Computed values

* Na2Mo3O10 (#15): hybrid DFT (HSE06) computed min. direct gap 4.67 eV
* NiPb (#129): DFT (r2SCAN) bulk modulus 57 GPa
* Hf2Si3Te (Cmcm): r²SCAN+rVV10 density 8.22 g/cm³, ΔE vs. competing phases -4 meV atom⁻¹, cohesive energy of the solid 5.76 eV per atom, DOS(E_F) 0.19 per eV per atom
* La3ZnAlSeS6 (P63): r²SCAN+rVV10 bulk modulus 55 GPa